WC run on NiAs-type CrTe (space group P63/mmc), I substituting for Te, 16.7% I finished: DOS within ~0.4 eV of EF = 0.669 states/eV per atom, spin polarization ratio near the Fermi energy = 35.99 %, total spin magnetic moment of the cell = 22.12 μB, largest atomic spin magnetic moment = 3.208 μB
DFT-PBE run on TiNbCo4 (space group F-43m) finished: DOS within ~0.4 eV of EF = 1.442 states/eV per atom
DFT-PBE run on orthorhombic Ti2TaVSi4 (space group Pmm2), neutral Ta-on-vanadium antisite defect (Ta_V), calculated in a cell of 32 atoms finished: DOS within ~0.4 eV of EF = 0.558 states/eV per atom
DFT-PBEsol run on face-centered cubic Al, Sn substitutional (SnAl), sublattice concentration 1/27 finished: DOS within ~0.4 eV of EF = 0.447 states/eV per atom
DFT (LDA) run on tetragonal Ti2Nb2CN3 (space group I4/mmm), B replacing N (BN) (next to 2 Nb and 4 Ti), sublattice concentration 1/12 finished: DOS within ~0.4 eV of EF = 0.399 states/eV per atom
revPBE run on In2GaSe4, neutral In vacancy (VIn) (4-fold site) in a sheet, calculated in a cell of 28 atoms (remark: doubtful) finished: DOS within ~0.4 eV of EF = 0.124 states/eV per atom
optB86b-vdW run on trigonal LaAl2Ge2 (space group P-3m1), Si replacing Ge (SiGe), sublattice concentration 1/12 finished: DOS within ~0.4 eV of EF = 0.371 states/eV per atom
r²SCAN+rVV10 run on HfTiTe4 (space group P-3m1), Ta substituting for Hf, 1 in 4 finished: DOS within ~0.4 eV of EF = 0.369 states/eV per atom
DFT (LDA) run on cubic Ti2C, neutral interstitial H atom (H_i), calculated in a cell of 24 atoms finished: DOS within ~0.4 eV of EF = 0.504 states/eV per atom
DFT-PBEsol run on trigonal Tl2CO (space group P3m1) finished: DOS within ~0.4 eV of EF = 0.208 states/eV per atom
DFT-r2SCAN run on trigonal ZrTaTe4 (space group P-3m1) finished: DOS within ~0.4 eV of EF = 0.447 states/eV per atom
AM05 run on hexagonal SrAu5 (space group P6/mmm) finished: DOS within ~0.4 eV of EF = 0.346 states/eV per atom